First-principles data

[WC] orthorhombic CoPt5 (Cmmm, no. 65) (remark: doubtful: it includes the strain energy of another functional's geometry): formation energy = -0.05 eV/atom
[SCAN+rVV10] YNaSn2S4 (P2/m): formation energy = -1.24 eV/atom
[MS-PBEl] Sn2NbSe5S (Cm) (remark: doubtful: it includes the strain energy of another functional's geometry): formation energy = -0.43 eV/atom
[r2SCAN+rVV10] OsF2I2 (Cmmm): formation energy = -1.11 eV/atom
[RPA@r2SCAN] V2WCr2 (R-3m): formation energy = -0.03 eV/atom
[SevenNet-l3i5 (machine-learned potential)] hexagonal NaGaAsH (P63mc, no. 186): formation energy = -0.33 eV/atom
[SevenNet-0 (machine-learned potential)] orthorhombic Fe3PtNi2 (Cmmm, no. 65): formation energy = -0.08 eV/atom
[DFT-HSE06] tetragonal LiMgBN2 (I-4m2, no. 119): formation energy = -0.97 eV/atom
[DFT-HSE06] Ta4FeCu3 (P4/mmm): formation energy = 0.30 eV/atom
[PET-MAD-S 1.6 (machine-learned potential)] orthorhombic Ta2Cd (Fmmm, no. 69): formation energy = 0.09 eV/atom
[DFT-r2SCAN] Ge2HfZrO6 (Pm): formation energy = -2.70 eV/atom
[DFT-r2SCAN] orthorhombic TlAuS2 (Cmcm, no. 63): formation energy = -0.22 eV/atom
[TM] orthorhombic Mn5Fe (Amm2, no. 38) (remark: doubtful: it includes the strain energy of another functional's geometry): formation energy = 0.08 eV/atom
[DFT-r2SCAN] orthorhombic ErLuNi2Ga4 (Amm2, no. 38): formation energy = -0.69 eV/atom
[DFT-PBEsol] orthorhombic MgCdSTe (Amm2, no. 38): formation energy = -0.66 eV/atom
[SevenNet-0 (machine-learned potential)] InHF2 (P63/mmc): formation energy = -1.62 eV/atom
[DFT-r2SCAN] monoclinic Y2GaAlN4 (C2/m, no. 12): formation energy = -1.24 eV/atom
[optPBE-vdW] tetragonal Na2TlPS4 (I-42m, no. 121): formation energy = -0.86 eV/atom
[DFT-r2SCAN] monoclinic SrO6Br2 (C2/c, no. 15): formation energy = -0.77 eV/atom
[MACE-MPA-0 (machine-learned potential)] rhombohedral Al6SbAs5 (R3, no. 146): formation energy = -0.42 eV/atom
[LAK] monoclinic Ba2SnO2Te2 (P21/m, no. 11): formation energy = -1.89 eV/atom
[PET-OMAD-S (machine-learned potential)] tetragonal AgCuHgHfS4 (I-4, no. 82): formation energy = -0.61 eV/atom
[DFT-r2SCAN] hexagonal ordered Ta0.5Nb0.5Co2 (P-6m2, no. 187): formation energy = -0.10 eV/atom
[DFT-r2SCAN] AgIn (P4mm), started as Cmm2: formation energy = 0.02 eV/atom
[DFT-HSE06] tetragonal La2Ir3CuTl4 (P-4m2, no. 115): formation energy = -0.15 eV/atom
[DFT-PBEsol] tetragonal Cu9In2Ge (P4/mmm, no. 123): formation energy = 0.01 eV/atom
[DFT-PBEsol] monoclinic Pb3Hg2Sn3S8 (Cm, no. 8): formation energy = -0.39 eV/atom
[DFT-PBEsol] tetragonal La3Cu (P4/mmm, no. 123): formation energy = -0.04 eV/atom
[SCAN+rVV10] monoclinic In2CdTe2 (P21/m, no. 11) (remark: doubtful: it includes the strain energy of another functional's geometry): formation energy = -0.20 eV/atom
[DFT-PBEsol] monoclinic Li2Ge2S3 (C2/m, no. 12): formation energy = -0.69 eV/atom
[PET-MAD-S 1.6 (machine-learned potential)] Cu2CdGeSe2Te2 (Fmm2): formation energy = -0.31 eV/atom
[DFT-r2SCAN] cubic TiPdCuIn (F-43m, no. 216): formation energy = -0.41 eV/atom